| crystal | space group | case | functional | remark | result |
|---|---|---|---|---|---|
| Ti2RuNiGe2 | Pmn21 | - | HSE06 | - | calculated band-gap energy 0.00 eV |
| Pu2Rh2In | P4/mbm, #127 | (100) facet, 7.4 Å thick film | LDA | - | density of electronic states g(E) within roughly 0.2 eV on either side of the Fermi level 3.228 states/eV per atom; DOS spin polarization near EF 81.28 %; maximum local spin moment 4.841 Bohr magnetons |
| Sc8C2O | C2/m, #12 | (110) facet, 5.6 Å thick film | PBEsol | - | E_surf 1.49 J m⁻² |
| CaRh2Al2 | P4/nmm, #129 | (100) facet, 4.3 Å thick film | PBEsol | - | density of electronic states g(E) within roughly 0.2 eV on either side of the Fermi level 0.605 states/eV per atom |
| MoGe2O6 | C2/c, #15 | (001) facet, 5.3 Å thick film | HSE06 | doubtful: this k-mesh is coarse for a metal | EA 4.20 eV |
| Mn3Fe2Ge3 | Fmmm, #69 | - | PBEsol | - | cell volume per atom 11.4 A^3/atom |
| MnFe4Ni | Amm2, #38 | (010) facet, 5.7 Å thick film | HSE06 | - | density of electronic states g(E) within roughly 0.2 eV on either side of the Fermi level 0.221 states/eV per atom; DOS spin polarization near EF -16.28 %; maximum local spin moment 4.202 Bohr magnetons |
| Zn2Ge2SbAs3 | C2, #5 | - | MACE-MPA-0 (machine-learned potential) | - | heat of formation -0.11 eV per atom |